LAK predicts that Ac$_{4}$Se$_{3}$SCl$_{4}$ (space group P$\bar{4}$3m, #215) (remark: doubtful: it includes the strain energy of another functional's geometry) has an energy of mixing ΔE$_{mix}$ (reference states: AcSCl and AcSeCl, both in space group F$\bar{4}$3m) of 2.481 meV per atom.